| compound | space group | functional | mixing energy relative to Sc₃YN₄ and In₃YN₄ in the P21/m structure [meV/atom] |
|---|---|---|---|
| ScIn₅Y₂N₈ | Pm | PBEsol | 17.67 |